Calculated properties

triclinic ordered Cd0.25Zn0.75O [P1], P1-ordered, unlike-pair fraction 42%
functional: WC
formation enthalpy: -1.41 eV per atom

monoclinic Mg3N2O8 [P21/c], uniaxial strain ε = -2% along [001]
functional: DFT-PBE
d_max from Mg to its first coordination shell: 2.166 Å
average lateral strain: 0.361 %

trigonal F6FeLiNa2 [P-3m1]
functional: SevenNet-0 (machine-learned potential)
remark: without LO-TO splitting
ω_max(Γ): 586 1/cm

trigonal ordered GaTe0.5Se0.5 [P-3m1], P-3m1-ordered, unlike-pair fraction 10%
functional: SevenNet-l3i5+D3(BJ) (machine-learned potential)
average volume per atom: 27.6 Å³/atom